DFT results

[rev-vdW-DF2] Q³ α-cristobalite SiO₂(101) surface (4.9 SiOH nm⁻²), band of the Si-O stretch of OH bonded to Si (mixed with the motion of the slab's own bonds; the higher in wavenumber of 2 such; one mode per cell) at the reacting site after the step O-SiH3* + H2O → O-SiH2(OH)* + H2 (earlier: SiH3(NiPr2) binds at O-H and loses NiPr2 as HNiPr2), 1.6 nm² cell (remark: such values missed their lab check in r2SCAN+rVV10; the product may have lower forms): harm. freq. = 924 cm^-1
[PBEsol] Si(001)-(2×1):H surface (termination intact outside the sites involved), band of the C-Si stretch of SiH2 bonded to C and Cl (mixed with the skeletal bend at C bonded to four Si; one mode per cell) at the reacting site after the step SiH2Cl2(g) → SiH2Cl* + Cl* (at the two atoms of one dimer (bare Si and bare C)), 2.4 nm² cell (remark: the product may have lower forms): harm. freq. = 769 cm^-1